Simulation summary

When Fe1 La1 N2 (P3₁21, trigonal) is calculated with r²SCAN, the La-projected mean phonon frequency is 125 cm^-1, the Fe-projected mean phonon frequency is 271 cm^-1 and the N-projected mean phonon frequency is 431 cm^-1.
We ran r2SCAN+rVV10 on O1 Sr2 Te1 (P4/nmm, tetragonal) and found that its V/N is 26.8 Å3/atom.
We ran r²SCAN on Li1 Pr1 Sn1 (P6₃mc, hexagonal) (remark: may be too low, without LO-TO splitting) and found that its frequency of the highest phonon mode is 397 cm^-1.
We ran r²SCAN on Cu2CdSnSe3S (Cm) (remark: may be too low, without LO-TO splitting) and found that its frequency of the highest phonon mode is 314 cm^-1.
We ran r2SCAN+rVV10 on Cd1 Te1 (P6₄22, hexagonal) (at 300 kelvin) and found that its median mean free path (MFP) of heat-conducting phonons is 13 nm, its κ-weighted median phonon speed is 1.4 km s⁻¹ and its median relaxation time of heat-carrying phonons is 9.3 ps.
When Ba2MnTeSe2 (Pnma) is calculated with r2SCAN+rVV10 and PBEsol+U, the low-frequency dielectric constant is 12.0.
Experiment gives CdF2 (Fm-3m) a zone-centre LO phonon of 381 cm⁻¹ (fluorite, far-IR reflectance). When cubic CdF₂ is calculated with r²SCAN, the highest infrared-active longitudinal optical mode frequency is 388 cm^-1.
When holes in Bi3SbO7 (P-1) is calculated with r2SCAN + SOC, the highest power factor normalised by the relaxation time at 300 K is 9.5 ×10¹⁰ W/(m K² s), the highest power factor normalised by the relaxation time at 600 K is 11 ×10¹⁰ W/(m K² s) and the highest power factor normalised by the relaxation time at 900 K is 12 ×10¹⁰ W/(m K² s).
When K4Cu3Br10 (I4/mmm) is calculated with r2SCAN+rVV10 (remark: has imaginary modes; may be too low, without LO-TO splitting), the frequency of the highest phonon mode is 193 cm^-1.
When monoclinic BiScO₃ is calculated with r²SCAN, the mean Bi on-site force constant is 215 N/m, the mean Sc on-site force constant is 234 N/m and the mean O on-site force constant is 159 N/m.
We ran r2SCAN + SOC on electrons in Ba1 Ge2 O7 Zr1 (C2, monoclinic) and found that its Seebeck coefficient α for a doping density of 1e+18/cm³ at 600 K is -498 μV K⁻¹, its Seebeck coefficient α for a doping density of 1e+19/cm³ at 600 K is -303 μV K⁻¹, its Seebeck coefficient α for a doping density of 1e+20/cm³ at 600 K is -130 μV K⁻¹ and its Seebeck coefficient α for a doping density of 1e+21/cm³ at 600 K is -60 μV K⁻¹.
When electrons in Co1 Nb1 Sn1 (F-43m, cubic) is calculated with r2SCAN + SOC (remark: The undoped crystal's own electrons and holes change the coefficient by 10 μV/K or more up to 10¹⁹ per cm³ at 900 K, and the second set's often at heavier doping and lower temperature too. Those values hang on the gap, and on giving electrons and holes the same relaxation time. HSE06 gives these bands a gap of 1.41 eV), the Seebeck coefficient α for a doping density of 1e+18/cm³ at 600 K is -742 μV K⁻¹, the Seebeck coefficient α for a doping density of 1e+19/cm³ at 600 K is -544 μV K⁻¹, the Seebeck coefficient α for a doping density of 1e+20/cm³ at 600 K is -348 μV K⁻¹ and the Seebeck coefficient α for a doping density of 1e+21/cm³ at 600 K is -170 μV K⁻¹.